Computed values

Calculations on tetragonal PTO [P4mm] (under 7.5 GPa) with PBEsol yield a lattice constant a of 3.861 Å, a lattice constant c of 3.936 Å, a density of 8.576 g/cm³, a mean distance to the nearest neighbour of 2.017 Å, a shortest distance from Pb to its first shell of neighbours of 2.564 Å and a longest distance from Pb to its first shell of neighbours of 2.740 Å. When PbTiO3 (tetragonal perovskite, P4mm) at ambient pressure is measured, a = 3.895, c = 4.146 Å (298 K). When PbTiO3 (tetragonal, P4mm) at ambient pressure is measured, the density is 7.95 g/cm³ (single crystal, 293 K).
With PBE, we obtain for HfSiC2 [R3m] a lowest optical phonon at the zone centre (negative if imaginary) of 130.3 cm⁻¹.
Calculations on GdFe6Sn6 [P6/mmm] with PBE+U yield a net moment of 0.45 μB per atom.
With r2SCAN, we obtain for a sheet of Bi4SSe5 an electron affinity of 4.96 eV.
With LDA, we obtain for CuAgI2 [P3m1] a bulk modulus of 46 GPa.
With LAK, we obtain for AgCuPdSb [F-43m] (on the lattice of AgCuPdAl) a density of states within about 0.2 eV of the Fermi level of 0.235 states/eV per atom and a mean Fermi velocity of 10.23 10⁵ m/s.
With PBEsol, we obtain for CdMg2Cu3Sb4 [P-42m] (under 4 GPa) a volume of 22.6 Å³ per atom.
With revPBE, we obtain for ZnPtSe2 [C2/m] (remark: doubtful: it includes the strain energy of another functional's geometry) an energy of formation of -0.27 eV per atom.